Calculated properties

tetragonal LaNbS₄ (I4₁/a, no. 88); r2SCAN+D3(BJ); ⟨ε∞⟩: 7.608; polarization-averaged long-wavelength refractive index: 2.758
orthorhombic Cs₂SICl₃Br₂ (Fmm2, no. 42); LDA; atomic volume: 30.2 Å3/atom